fcc Cu(100)/CrB-type NiB(010) stack
functional: r²SCAN+rVV10
ideal work of separation: 3.05 J m-2
minimum atom–atom distance between film and substrate: 2.15 Å
work function difference (Cu minus NiB): -0.637 eV

bcc Ta(110)/hexagonal GaN(11-20) stack, lattice match 2
functional: r²SCAN+rVV10
remark: this method failed a lab check: work of separation
ideal work of separation: 3.14 J m-2